When TlTa₆S₄ in Pmc2₁, no. 26 is calculated with r2SCAN, the shear modulus is 19 GPa and the Young's modulus is 52 GPa.
When Lu₄AuTa₁₁O₃₆ in P-1, no. 2 is calculated with r2SCAN, the net moment is 0.00 μB/atom.
When the H interstitial in Sc₂Te₃ in Fddd, no. 70 is calculated with r2SCAN (remark: may include the filling of a band), the binding energy of one added H atom is -1.33 eV.
When a (314)-oriented surface of Ta₃Re₄Al in I4/mmm, no. 139 is calculated with r2SCAN, the work function is 4.37 eV.